Simulation summary

crystal & system & theory & remark & axial hyperfine parameter b of copper-63 (A∥ = a$_{iso}$ + 2b) [MHz] \\
\hline
m-HfO$_{2}$ & Cu–S defect pair (Cu$_{\mathrm{i}}$–S$_{\mathrm{O}}$), charge +2, spin 1/2, on the O site with 3 Hf at a mean 2.08 Å, about C1 symmetry, nucleus: Cu with 3 O at 1.91 to 1.95 Å, 1 S at 2.25 Å and 2 Hf at 2.60 to 2.61 Å, part of the defect and with the most spin & DD-PBE0 on HSE06 geometries & transition-metal guests' couplings missed their lab check; the orbital term is left out, and may be large & -223 \\